| crystal | symmetry | method | lightness in the CIE L*a*b* color space | CIELAB red-green coordinate a* | CIELAB b* | C* (CIELAB color) |
|---|---|---|---|---|---|---|
| PtAu2 | I4/mmm, tetragonal | DFT-r2SCAN | 82 | 2 | 5 | 5 |
| SrRu2AsP | I4mm, tetragonal | DFT-r2SCAN | 70 | 0.00 | -2 | 3 |
| Au2SnGe | R-3m, rhombohedral | DFT-r2SCAN | 92 | 0.00 | -2 | 2 |
| Ca3YSe4 | Cmmm | r2SCAN+rVV10 | 37 | -2 | -12 | 13 |
| Ca2MgZn7 | P-4m2, tetragonal | DFT-r2SCAN | 89 | 1 | 14 | 14 |
| PtCuZn2 | I4/mmm, tetragonal | DFT-r2SCAN | 85 | 0.00 | 20 | 21 |
| Mg2RuIrSn4 | Amm2, orthorhombic | DFT-r2SCAN | 75 | 0.00 | 1 | 1 |
| YNi3Ga2 | P6/mmm, hexagonal | DFT-r2SCAN | 81 | 3 | 13 | 13 |